Computed values

monoclinic hafnium oxide (P21/c, monoclinic), substitutional Sr on the Hf site (SrHf), net magnetization 2 μB (q = +2), 1 μB (q = +1), metastable geometry for q = +2; HISS (remark: the host also self-traps holes; such values missed their lab check); vertical photoionization energy (hole release from charge +2): 2.28 eV